Task: estimate the PET-OMat-S (machine-learned potential) result for Ag2AlTe3 in Cc (remark: without LO-TO splitting).
Answer: top optical phonon 296 cm-1

Q: What does DFT-PBEsol give for Sr4RhAg in C2/c (remark: without LO-TO splitting)?
A: The top optical phonon is 144 cm-1.

Q: What does PET-OMAD-S (machine-learned potential) give for InGaNAs in Cm (remark: without LO-TO splitting)?
A: The top optical phonon is 510 cm-1.

Q: What does EAM (force field) give for Au5Cu2 in C2/c (remark: without LO-TO splitting)?
A: The top optical phonon is 186 cm-1.